intermetallic Mg₈Cu₂Zn (Immm, no. 71) by r2SCAN -> density of states at the Fermi level 0.26 per eV per atom